PBEsol+D3 run on AgCa5(100) slab in C2/m, No. 12, 12.1 Å thick film finished: E_vac − EF = 2.91 eV
PBEsol run on GaNi2La2(100) slab in C2/c, No. 15, 13.6 Å thick film finished: E_vac − EF = 2.48 eV
GAM run on Sn4CuAu2(110) slab in C2/m, No. 12, 11.6 Å thick film finished: E_vac − EF = 4.05 eV
HSE06 run on PdAu4In in C2/m, (100) surface, 17.4 Å film finished: E_vac − EF = 4.86 eV
PBEsol run on BiAgBa(11-20) slab in P6_3/mmc, No. 194, 7.4 Å thick film finished: E_vac − EF = 3.64 eV
r²SCAN run on CaSr6Ba2(100) slab in C2/m, No. 12, 18.7 Å thick film finished: E_vac − EF = 2.46 eV
r2SCAN+rVV10 run on CrMoV2(110) slab in P4/mmm, No. 123, 4.2 Å thick film finished: E_vac − EF = 4.71 eV
HSE06 run on Bi7La3, (010)-oriented film, thickness ≈ 13 Å, As substituted for the outermost Bi finished: E_vac − EF = 3.21 eV
PBEsol run on HfTiSi in Pnma, (010) surface, 5.5 Å film finished: E_vac − EF = 3.59 eV
HSE06 run on Ga3Fe2(0001) slab in P-3m1, No. 164, 4.9 Å thick film finished: E_vac − EF = 4.55 eV
LDA run on GaAgMgCa(110) slab in F-43m, No. 216, 7.3 Å thick film finished: E_vac − EF = 3.71 eV
HSE06 run on YPd2Sn2 in P4/nmm, (100) surface, 8.8 Å film finished: E_vac − EF = 4.34 eV
r²SCAN run on YPo(10-10) slab in Fm-3m, No. 225, 3.8 Å thick film finished: E_vac − EF = 3.77 eV
PBEsol run on BiPtS(001) slab in P2_13, No. 198, 9.4 Å thick film finished: E_vac − EF = 4.46 eV
SG4 run on PdCoZr4(101) slab in P4/mcc, No. 124, 8.2 Å thick film finished: E_vac − EF = 3.45 eV
LDA run on IrRu2O6, (0001)-oriented film, around 8 Å thick, {111} surface in the parent cubic setting finished: E_vac − EF = 5.64 eV
r²SCAN run on V2NbC2(11-20) slab in R-3m, No. 166, 7.5 Å thick film (remark: doubtful) finished: E_vac − EF = 3.58 eV
HISS run on Sn3In8(110) slab in C2/m, No. 12, 4.3 Å thick film finished: E_vac − EF = 4.21 eV
HSE06 run on ordered Hf0.5Zr0.25Ti0.25N(11-20) slab in R-3m, No. 166, 7.9 Å thick film finished: E_vac − EF = 3.14 eV
r²SCAN run on CuW4Ta5(110) slab in P4/mmm, No. 123, 9.1 Å thick film finished: E_vac − EF = 4.82 eV
MS1 run on Mg2Ir3Zn6 in C2/m, (100) surface, 8.6 Å film finished: E_vac − EF = 3.99 eV
HSE06+D3(BJ) run on Sn2TaS4Se2 in Cm, No. 8, two-dimensional (2D) nanosheet, 1 layer thick (remark: doubtful) finished: E_vac − EF = 5.50 eV
r²SCAN run on Ag7In6 in R-3m, (10-11) surface, 4.8 Å film finished: E_vac − EF = 4.17 eV
HSE06 run on Mn4RhCo3 in I4/mmm, (100) surface, 10.1 Å film finished: E_vac − EF = 4.08 eV